Computed values

r2SCAN on HSE06 geometries predicts that the tin–nitrogen complex (Sn$_{\mathrm{Hf}}$–N$_{\mathrm{i}}$) in monoclinic hafnium(IV) oxide (charge 0, spin 1/2, about C1 symmetry, nucleus: O with 3 Hf at 2.09 to 2.18 Å, 2.59 Å from the atom with the most spin) (remark: in a test radical the isotropic part was over 25% off the all-electron value) has a ¹⁷O isotropic hyperfine coupling constant of -9.38 MHz and an A$_{dip}$(¹⁷O) (A∥ = A$_{iso}$ + 2A_dip) of -4.78 MHz.